Simulation summary

Formula, Case, Theory, Remark, ¹¹⁵In C_Q [MHz], Quadrupolar asymmetry parameter η_Q
a-InGaZnO4 obtained at a quenching rate of 3 K ps⁻¹, "In atom (bonded to 5 O; 2.72 Å from the defect) at an O vacancy (charge +2; the missing O was bonded to 1 In, 1 Ga and 1 Zn; nearest metals Zn at 2.2 Å, Ga at 2.5 Å, In at 2.7 Å, Ga at 3.2 Å and In at 3.4 Å)", r2SCAN, "such values missed their lab check, which had only other elements; a learned potential made the glass", -460, 0.30